Relaxed structures from a DFT study of As at the Σ7 (21-30)[0001] symmetric tilt grain boundary in hcp Ru

They can include metastable forms and reference structures, such as a clean host or a free molecule. Learned potentials proposed many of the starting structures, and made any amorphous part.

A periodic cell (AsRu107), relaxed in r2SCAN with the first 16 atoms held:
108
Lattice="4.2623 7.1544 0 -4.2623 7.1544 0 0 0 24.4834" pbc="T T T"
Ru 1.066 2.713 0.559
Ru -1.065 4.311 0.594
Ru 1.066 9.867 0.559
Ru -1.065 11.465 0.594
Ru -3.196 7.284 0.99
Ru 1.066 7.285 0.99
Ru -1.065 8.839 1.774
Ru 3.197 8.84 1.774
Ru 1.066 2.329 22.514
Ru 1.066 9.484 22.514
Ru -1.065 6.449 23.426
Ru 3.197 6.448 23.426
Ru 1.066 4.989 23.677
Ru 1.066 12.144 23.677
Ru -1.065 8.812 23.876
Ru 3.197 8.812 23.876
Ru 1.066 4.816 2.065
Ru 1.066 11.97 2.065
Ru -1.065 6.302 2.334
Ru 3.197 6.302 2.335
Ru 1.066 2.237 3.125
Ru 1.066 9.392 3.125
Ru -1.065 3.787 3.297
Ru -1.066 10.941 3.297
Ru -3.196 6.85 3.825
Ru 1.066 6.85 3.825
Ru -1.065 8.367 4.283
Ru 3.198 8.366 4.283
Ru 1.067 4.298 4.768
Ru 1.066 11.453 4.769
Ru -1.065 5.839 5.024
Ru 3.197 5.839 5.026
Ru -3.196 8.886 5.731
Ru 1.067 8.886 5.731
Ru -1.065 3.266 5.978
Ru -1.065 10.419 5.978
Ru -3.195 6.352 6.506
Ru 1.065 6.352 6.506
Ru -1.065 7.88 6.916
Ru 3.197 7.876 6.911
Ru 1.065 3.796 7.435
Ru 1.067 10.951 7.435
Ru -1.064 5.332 7.66
Ru -1.065 12.483 7.664
Ru -3.196 8.409 8.389
Ru 1.065 8.409 8.39
Ru -1.065 2.772 8.665
Ru -1.065 9.941 8.666
Ru -3.195 5.846 9.091
Ru 1.066 5.846 9.091
Ru -1.065 7.362 9.537
Ru 3.198 7.36 9.519
Ru 1.073 3.276 10.144
Ru 1.06 10.43 10.145
Ru -1.066 4.818 10.261
Ru -1.065 11.985 10.271
Ru -3.15 7.878 11.154
Ru 1.022 7.88 11.155
Ru -1.064 2.194 11.403
Ru -1.065 9.422 11.421
Ru -3.15 5.527 11.616
Ru 1.017 5.529 11.616
Ru 1.08 2.895 12.829
Ru -1.065 4.46 12.794
Ru 1.052 10.05 12.831
Ru -1.066 11.779 12.825
As 3.188 7.264 13.019
Ru -1.065 7.043 13.234
Ru -3.149 5.501 14.034
Ru 1.02 5.5 14.034
Ru -1.066 2.351 14.304
Ru -1.065 9.543 14.302
Ru -3.182 7.994 14.581
Ru 1.049 7.995 14.582
Ru -1.066 4.901 15.384
Ru -1.065 12.061 15.415
Ru 1.066 3.37 15.548
Ru 1.064 10.525 15.548
Ru -1.066 7.474 16.069
Ru 3.196 7.441 16.169
Ru -3.182 5.949 16.547
Ru 1.051 5.948 16.547
Ru -1.066 2.853 17.019
Ru -1.065 10.03 17.017
Ru -3.19 8.484 17.285
Ru 1.06 8.483 17.285
Ru -1.066 5.434 17.996
Ru 3.197 5.433 17.998
Ru 1.063 3.897 18.239
Ru 1.068 11.051 18.239
Ru -1.066 7.967 18.764
Ru 3.196 7.969 18.756
Ru -3.192 6.443 19.179
Ru 1.06 6.443 19.179
Ru -1.065 3.368 19.695
Ru -1.066 10.519 19.694
Ru 1.065 1.834 19.916
Ru 1.066 8.989 19.916
Ru -1.066 5.913 20.652
Ru 3.197 5.913 20.653
Ru 1.067 4.386 20.922
Ru 1.065 11.54 20.922
Ru -1.065 8.476 21.35
Ru 3.197 8.472 21.352
Ru -3.196 6.959 21.804
Ru 1.065 6.959 21.804
Ru -1.065 3.902 22.402
Ru -1.065 11.056 22.404

A slab (AsRu107, net moment 5.8 μB), relaxed in r2SCAN with the first 16 atoms held:
108
Lattice="4.2623 7.1544 0 -4.2623 7.1544 0 0 0 36.46" pbc="T T F"
Ru 1.067 2.347 16.278
Ru 1.067 9.502 16.278
Ru -1.064 6.462 17.182
Ru 3.198 6.462 17.182
Ru 1.067 4.999 17.436
Ru 1.067 12.153 17.436
Ru -1.064 8.826 17.639
Ru 3.198 8.826 17.639
Ru 1.067 2.718 18.807
Ru -1.064 4.32 18.838
Ru 1.067 9.873 18.807
Ru -1.064 11.473 18.838
Ru -3.195 7.293 19.244
Ru 1.067 7.293 19.244
Ru -1.064 8.841 20.022
Ru 3.198 8.842 20.022
As 1.067 4.739 5.176
Ru -1.065 4.426 6.477
Ru -1.063 11.58 6.477
Ru 1.067 2.818 6.762
Ru 1.067 10.049 6.765
Ru -1.081 6.956 7.321
Ru 3.215 6.956 7.321
Ru -3.195 5.434 7.577
Ru 1.067 5.465 7.58
Ru -1.053 2.341 8.139
Ru -1.076 9.495 8.139
Ru -3.195 7.985 8.447
Ru 1.067 8.008 8.428
Ru -1.058 4.949 9.017
Ru -1.07 12.103 9.017
Ru 1.067 3.412 9.306
Ru 1.067 10.572 9.292
Ru -1.064 7.466 9.901
Ru 3.198 7.466 9.901
Ru -3.195 5.944 10.219
Ru 1.067 5.95 10.234
Ru -1.063 2.88 10.791
Ru -1.066 10.034 10.791
Ru -3.195 8.493 11.066
Ru 1.067 8.498 11.059
Ru -1.065 5.436 11.723
Ru 3.199 5.436 11.723
Ru 1.067 3.908 11.991
Ru 1.067 11.06 11.99
Ru -1.064 7.982 12.537
Ru 3.198 7.982 12.537
Ru -3.195 6.454 12.908
Ru 1.067 6.456 12.909
Ru -1.063 3.385 13.448
Ru -1.065 10.539 13.448
Ru 1.067 1.853 13.684
Ru 1.067 9.008 13.682
Ru -1.064 5.928 14.387
Ru 3.198 5.928 14.387
Ru 1.067 4.402 14.682
Ru 1.067 11.557 14.68
Ru -1.064 8.486 15.117
Ru 3.198 8.486 15.117
Ru -3.195 6.97 15.552
Ru 1.067 6.97 15.551
Ru -1.065 3.916 16.166
Ru -1.064 11.07 16.166
Ru 1.067 4.815 20.318
Ru 1.067 11.971 20.314
Ru -1.063 6.303 20.599
Ru 3.197 6.303 20.599
Ru 1.067 2.237 21.374
Ru 1.067 9.391 21.373
Ru -1.065 3.787 21.544
Ru -1.063 10.941 21.544
Ru -3.195 6.847 22.092
Ru 1.067 6.846 22.1
Ru -1.063 8.362 22.532
Ru 3.197 8.362 22.532
Ru 1.067 4.296 23.022
Ru 1.067 11.451 23.025
Ru -1.06 5.835 23.304
Ru 3.195 5.835 23.303
Ru -3.195 8.883 23.974
Ru 1.067 8.881 23.974
Ru -1.063 3.268 24.218
Ru -1.065 10.422 24.218
Ru -3.195 6.337 24.78
Ru 1.067 6.335 24.807
Ru -1.065 7.859 25.144
Ru 3.2 7.859 25.144
Ru 1.067 3.787 25.697
Ru 1.067 10.945 25.683
Ru -1.062 5.311 25.973
Ru -1.066 12.465 25.973
Ru -3.195 8.414 26.618
Ru 1.067 8.39 26.624
Ru -1.062 2.779 26.894
Ru -1.066 9.934 26.894
Ru -3.195 5.839 27.428
Ru 1.067 5.838 27.478
Ru -1.068 7.336 27.786
Ru 3.203 7.336 27.786
Ru 1.068 3.328 28.329
Ru 1.068 10.394 28.362
Ru -1.111 4.79 28.604
Ru -1.017 11.945 28.604
Ru -3.195 7.733 29.208
Ru 1.068 7.88 29.162
Ru -1.001 2.254 29.422
Ru -1.126 9.409 29.422
Ru -3.195 5.452 29.943

A slab (Ru108, net moment 4.2 μB), relaxed in r2SCAN with the first 16 atoms held:
108
Lattice="4.2623 7.1544 0 -4.2623 7.1544 0 0 0 36.46" pbc="T T F"
Ru 1.067 2.347 16.278
Ru 1.067 9.502 16.278
Ru -1.064 6.462 17.182
Ru 3.198 6.462 17.182
Ru 1.067 4.999 17.436
Ru 1.067 12.153 17.436
Ru -1.064 8.826 17.639
Ru 3.198 8.826 17.639
Ru 1.067 2.718 18.807
Ru -1.064 4.32 18.838
Ru 1.067 9.873 18.807
Ru -1.064 11.473 18.838
Ru -3.195 7.293 19.244
Ru 1.067 7.293 19.244
Ru -1.064 8.841 20.022
Ru 3.198 8.842 20.022
Ru 1.067 4.946 5.191
Ru -1.037 4.441 6.488
Ru -1.092 11.595 6.488
Ru 1.067 2.894 6.743
Ru 1.067 10.066 6.747
Ru -1.059 6.925 7.298
Ru 3.193 6.925 7.298
Ru -3.195 5.43 7.571
Ru 1.067 5.468 7.615
Ru -1.05 2.345 8.137
Ru -1.079 9.5 8.137
Ru -3.195 7.995 8.411
Ru 1.067 8.018 8.43
Ru -1.059 4.936 9.044
Ru -1.07 12.09 9.044
Ru 1.067 3.401 9.329
Ru 1.067 10.563 9.299
Ru -1.066 7.47 9.892
Ru 3.2 7.47 9.892
Ru -3.195 5.945 10.219
Ru 1.067 5.959 10.252
Ru -1.065 2.874 10.794
Ru -1.064 10.028 10.794
Ru -3.195 8.489 11.06
Ru 1.067 8.497 11.058
Ru -1.068 5.439 11.722
Ru 3.202 5.439 11.722
Ru 1.067 3.91 11.989
Ru 1.067 11.063 11.988
Ru -1.064 7.98 12.538
Ru 3.198 7.98 12.538
Ru -3.195 6.455 12.909
Ru 1.067 6.455 12.919
Ru -1.064 3.387 13.449
Ru -1.064 10.542 13.449
Ru 1.067 1.852 13.682
Ru 1.067 9.01 13.684
Ru -1.065 5.928 14.393
Ru 3.199 5.928 14.393
Ru 1.067 4.405 14.686
Ru 1.067 11.558 14.682
Ru -1.065 8.489 15.115
Ru 3.199 8.489 15.115
Ru -3.195 6.972 15.552
Ru 1.067 6.971 15.551
Ru -1.065 3.915 16.166
Ru -1.064 11.069 16.166
Ru 1.067 4.814 20.319
Ru 1.067 11.971 20.314
Ru -1.063 6.303 20.6
Ru 3.197 6.303 20.6
Ru 1.067 2.236 21.374
Ru 1.067 9.39 21.373
Ru -1.065 3.786 21.545
Ru -1.063 10.94 21.545
Ru -3.195 6.846 22.093
Ru 1.067 6.845 22.101
Ru -1.063 8.362 22.533
Ru 3.197 8.362 22.533
Ru 1.067 4.295 23.023
Ru 1.067 11.45 23.026
Ru -1.06 5.834 23.305
Ru 3.194 5.834 23.304
Ru -3.195 8.882 23.975
Ru 1.067 8.88 23.974
Ru -1.063 3.266 24.219
Ru -1.065 10.421 24.219
Ru -3.195 6.336 24.781
Ru 1.067 6.333 24.808
Ru -1.066 7.857 25.145
Ru 3.199 7.857 25.145
Ru 1.067 3.785 25.698
Ru 1.067 10.944 25.684
Ru -1.062 5.309 25.974
Ru -1.066 12.463 25.974
Ru -3.195 8.412 26.619
Ru 1.067 8.389 26.625
Ru -1.062 2.778 26.895
Ru -1.066 9.932 26.895
Ru -3.195 5.837 27.429
Ru 1.067 5.837 27.48
Ru -1.068 7.335 27.787
Ru 3.202 7.335 27.787
Ru 1.067 3.327 28.329
Ru 1.067 10.392 28.363
Ru -1.111 4.788 28.605
Ru -1.017 11.943 28.605
Ru -3.195 7.731 29.209
Ru 1.067 7.879 29.163
Ru -1.002 2.253 29.423
Ru -1.127 9.407 29.423
Ru -3.195 5.451 29.944

A slab (AsRu108, net moment 4.7 μB), relaxed in r2SCAN with the first 16 atoms held:
109
Lattice="4.2623 7.1544 0 -4.2623 7.1544 0 0 0 36.46" pbc="T T F"
Ru 1.067 2.347 16.278
Ru 1.067 9.502 16.278
Ru -1.064 6.462 17.182
Ru 3.198 6.462 17.182
Ru 1.067 4.999 17.436
Ru 1.067 12.153 17.436
Ru -1.064 8.826 17.639
Ru 3.198 8.826 17.639
Ru 1.067 2.718 18.807
Ru -1.064 4.32 18.838
Ru 1.067 9.873 18.807
Ru -1.064 11.473 18.838
Ru -3.195 7.293 19.244
Ru 1.067 7.293 19.244
Ru -1.064 8.841 20.022
Ru 3.198 8.842 20.022
As -1.064 9.055 5.747
Ru -1.064 4.433 6.5
Ru -1.064 11.62 6.487
Ru 1.057 2.905 6.742
Ru 1.077 10.059 6.742
Ru -1.064 6.942 7.241
Ru 3.198 6.927 7.311
Ru -3.187 5.45 7.573
Ru 1.059 5.45 7.573
Ru -1.064 2.346 8.145
Ru -1.064 9.5 8.196
Ru -3.209 7.998 8.436
Ru 1.081 7.998 8.436
Ru -1.064 4.915 9.03
Ru -1.064 12.085 9.015
Ru 1.069 3.401 9.307
Ru 1.065 10.556 9.307
Ru -1.064 7.468 9.883
Ru 3.198 7.47 9.895
Ru -3.189 5.945 10.211
Ru 1.061 5.944 10.211
Ru -1.064 2.879 10.797
Ru -1.064 10.038 10.82
Ru -3.194 8.49 11.061
Ru 1.066 8.49 11.061
Ru -1.064 5.438 11.72
Ru 3.198 5.44 11.722
Ru 1.068 3.91 11.996
Ru 1.066 11.065 11.996
Ru -1.064 7.977 12.533
Ru 3.198 7.979 12.534
Ru -3.196 6.454 12.909
Ru 1.068 6.454 12.91
Ru -1.064 3.384 13.448
Ru -1.064 10.541 13.454
Ru 1.067 1.852 13.682
Ru 1.066 9.006 13.682
Ru -1.064 5.928 14.39
Ru 3.198 5.928 14.39
Ru 1.066 4.402 14.681
Ru 1.068 11.557 14.681
Ru -1.064 8.487 15.115
Ru 3.198 8.489 15.115
Ru -3.195 6.97 15.55
Ru 1.067 6.97 15.55
Ru -1.064 3.916 16.169
Ru -1.064 11.072 16.169
Ru 1.067 4.814 20.316
Ru 1.067 11.969 20.316
Ru -1.064 6.302 20.596
Ru 3.198 6.302 20.596
Ru 1.067 2.236 21.374
Ru 1.067 9.39 21.374
Ru -1.064 3.785 21.547
Ru -1.064 10.939 21.547
Ru -3.195 6.845 22.091
Ru 1.067 6.845 22.091
Ru -1.064 8.362 22.531
Ru 3.198 8.362 22.531
Ru 1.067 4.296 23.026
Ru 1.067 11.45 23.026
Ru -1.064 5.835 23.305
Ru 3.198 5.835 23.304
Ru -3.195 8.877 23.977
Ru 1.067 8.877 23.977
Ru -1.064 3.266 24.227
Ru -1.064 10.42 24.227
Ru -3.196 6.338 24.78
Ru 1.067 6.338 24.78
Ru -1.064 7.86 25.15
Ru 3.198 7.86 25.15
Ru 1.067 3.783 25.695
Ru 1.067 10.938 25.695
Ru -1.064 5.309 25.961
Ru -1.064 12.463 25.962
Ru -3.195 8.409 26.614
Ru 1.067 8.409 26.614
Ru -1.064 2.785 26.909
Ru -1.064 9.939 26.908
Ru -3.196 5.826 27.438
Ru 1.067 5.826 27.438
Ru -1.064 7.34 27.794
Ru 3.198 7.34 27.794
Ru 1.067 3.287 28.35
Ru 1.067 10.441 28.35
Ru -1.064 4.813 28.643
Ru -1.064 11.967 28.643
Ru -3.195 7.732 29.194
Ru 1.067 7.732 29.194
Ru -1.064 2.219 29.443
Ru -1.064 9.374 29.444
Ru -3.195 5.501 29.958
Ru 1.067 5.501 29.959

A slab (AsRu107, net moment 6.9 μB), relaxed in r2SCAN with the first 16 atoms held:
108
Lattice="4.2623 7.1544 0 -4.2623 7.1544 0 0 0 36.46" pbc="T T F"
Ru 1.067 2.347 16.278
Ru 1.067 9.502 16.278
Ru -1.064 6.462 17.182
Ru 3.198 6.462 17.182
Ru 1.067 4.999 17.436
Ru 1.067 12.153 17.436
Ru -1.064 8.826 17.639
Ru 3.198 8.826 17.639
Ru 1.067 2.718 18.807
Ru -1.064 4.32 18.838
Ru 1.067 9.873 18.807
Ru -1.064 11.473 18.838
Ru -3.195 7.293 19.244
Ru 1.067 7.293 19.244
Ru -1.064 8.841 20.022
Ru 3.198 8.842 20.022
Ru -1.064 4.442 6.503
Ru -1.064 11.597 6.503
Ru 1.067 2.882 6.757
Ru 1.067 10.036 6.757
Ru -1.064 6.93 7.323
Ru 3.198 6.93 7.323
Ru -3.196 5.443 7.581
Ru 1.067 5.443 7.581
Ru -1.064 2.341 8.143
Ru -1.064 9.495 8.143
Ru -3.196 8.003 8.433
Ru 1.067 8.003 8.432
Ru -1.064 4.934 9.028
Ru -1.064 12.088 9.028
Ru 1.067 3.41 9.304
Ru 1.067 10.564 9.304
Ru -1.064 7.469 9.899
Ru 3.198 7.469 9.899
Ru -3.196 5.951 10.221
Ru 1.067 5.951 10.221
Ru -1.064 2.875 10.799
Ru -1.064 10.029 10.799
Ru -3.196 8.494 11.066
Ru 1.067 8.493 11.066
Ru -1.064 5.438 11.723
Ru 3.198 5.438 11.723
Ru 1.067 3.908 11.991
Ru 1.067 11.062 11.99
Ru -1.064 7.978 12.538
Ru 3.198 7.978 12.538
Ru -3.195 6.454 12.911
Ru 1.067 6.454 12.911
Ru -1.064 3.386 13.449
Ru -1.064 10.541 13.449
Ru 1.067 1.853 13.683
Ru 1.067 9.008 13.683
Ru -1.064 5.928 14.39
Ru 3.198 5.928 14.39
Ru 1.067 4.403 14.683
Ru 1.067 11.557 14.684
Ru -1.064 8.488 15.116
Ru 3.198 8.488 15.116
Ru -3.195 6.971 15.553
Ru 1.067 6.971 15.552
Ru -1.064 3.916 16.168
Ru -1.064 11.07 16.168
Ru 1.067 4.815 20.318
Ru 1.067 11.97 20.317
Ru -1.064 6.303 20.599
Ru 3.198 6.303 20.599
Ru 1.067 2.235 21.375
Ru 1.067 9.39 21.375
Ru -1.064 3.786 21.547
Ru -1.065 10.94 21.547
Ru -3.195 6.847 22.099
Ru 1.067 6.843 22.101
Ru -1.064 8.362 22.534
Ru 3.198 8.362 22.533
Ru 1.067 4.293 23.026
Ru 1.067 11.448 23.027
Ru -1.062 5.831 23.302
Ru 3.196 5.831 23.302
Ru -3.195 8.878 23.975
Ru 1.067 8.884 23.974
Ru -1.061 3.267 24.228
Ru -1.067 10.421 24.228
Ru -3.195 6.333 24.781
Ru 1.067 6.338 24.778
Ru -1.064 7.862 25.146
Ru 3.198 7.862 25.146
Ru 1.067 3.784 25.71
Ru 1.067 10.942 25.694
Ru -1.06 5.312 25.976
Ru -1.068 12.467 25.976
Ru -3.195 8.405 26.62
Ru 1.067 8.388 26.636
Ru -1.06 2.775 26.91
Ru -1.068 9.93 26.91
Ru -3.195 5.833 27.431
Ru 1.067 5.859 27.427
Ru -1.079 7.345 27.771
Ru 3.213 7.345 27.771
Ru 1.067 10.43 28.345
Ru 1.067 3.275 28.358
Ru -1.097 4.789 28.636
Ru -1.031 11.943 28.637
Ru -3.195 7.748 29.212
Ru 1.067 7.854 29.201
Ru -1.064 2.191 29.434
Ru -1.064 9.345 29.434
As 1.067 5.402 29.887
Ru -3.195 5.486 29.957
